First-principles data

clean Mo(110) surface, band of the symmetric Mo-C stretch of CH2 bonded to C and three Mo (mixed with the skeletal bend at Mo bonded to C and 10 Mo; one mode per cell) at the reacting site after the step Et* → CH2=CH2* + H* (earlier: Et is adsorbed alone), 1.1 nm² cell
functional: r2SCAN+rVV10
remark: the product may have lower forms
average interatomic distance in the bonds that stretch: 2.394 angstrom
bond-projected interatomic force constant in Cartesian coordinates: 2.7 eV/Å²
contribution of the assigned motion to the band: 41 %